P4<sub>2</sub>/mnm IrO<sub>2</sub>(110)/P4<sub>2</sub>/mnm SnO<sub>2</sub>(100) interface | r2SCAN+rVV10 | shortest interatomic distance across the interface: 2.06 Å | interface dipole Δ: -0.744 eV
Fm-3m Co(111)/P6<sub>3</sub>/mmc MoS<sub>2</sub>(0001) interface | r2SCAN+rVV10 | shortest interatomic distance across the interface: 2.17 Å | interface dipole Δ: 0.374 eV
Cmcm NiB(010)/I-42m Cu<sub>2</sub>CdGeTe<sub>4</sub>(001) interface | r2SCAN+rVV10 | shortest interatomic distance across the interface: 2.07 Å | interface dipole Δ: 0.636 eV
Pm-3m SrTl(110) on Ia-3 La2O3(110) | r2SCAN+rVV10 | shortest interatomic distance across the interface: 2.43 Å | interface dipole Δ: 2.11 eV
P6<sub>3</sub>/mmc Ti<sub>2</sub>AlN(0001)/6H SiC(10-10) interface | r2SCAN+rVV10 | shortest interatomic distance across the interface: 2.19 Å | interface dipole Δ: -0.320 eV
P4/mmm MnPd(001)/I-43d Y<sub>2</sub>C<sub>3</sub>(100) interface | r2SCAN+rVV10 | shortest interatomic distance across the interface: 1.93 Å
Pm-3m YPd3(111) on R-3m Ba3Nb2O8(0001) | r2SCAN+rVV10 | shortest interatomic distance across the interface: 2.51 Å | interface dipole Δ: 3.79 eV
P2/c NiWO<sub>4</sub>(010)/Fd-3m C(111) interface | r2SCAN+rVV10 | shortest interatomic distance across the interface: 1.43 Å
Pm-3m FeRh(110)/P-3m1 TiS<sub>2</sub>(0001) interface | r2SCAN+rVV10 | shortest interatomic distance across the interface: 2.33 Å | interface dipole Δ: -1.06 eV
Fm-3m Al(111) on Fd-3m Si(111) | r2SCAN+rVV10 | shortest interatomic distance across the interface: 2.50 Å | interface dipole Δ: -0.576 eV
P2<sub>1</sub>/m NbSe<sub>3</sub>(10-1)/R-3m RbYS<sub>2</sub>(0001) interface | r2SCAN+rVV10 | shortest interatomic distance across the interface: 3.29 Å | interface dipole Δ: 2.83 eV
R-3m PdCoO<sub>2</sub>(0001)/P2<sub>1</sub>3 RuSi(100) interface | r2SCAN+rVV10 | shortest interatomic distance across the interface: 2.34 Å | interface dipole Δ: -0.0754 eV
Fm-3m Pd(110)/F-43m AgI(110) interface | r2SCAN+rVV10 | shortest interatomic distance across the interface: 2.63 Å | interface dipole Δ: -1.12 eV
Fm-3m Au(100)/P2<sub>1</sub>3 FeSi(100) interface | r2SCAN+rVV10 | shortest interatomic distance across the interface: 2.37 Å | interface dipole Δ: 0.449 eV
Pm-3m PdCu3(111) on R3m InSe(0001) | r2SCAN+rVV10 | shortest interatomic distance across the interface: 2.44 Å | interface dipole Δ: 0.362 eV
I-42d AgInTe2(110) on Im-3 CoSb3(110) | r2SCAN+rVV10 | shortest interatomic distance across the interface: 2.48 Å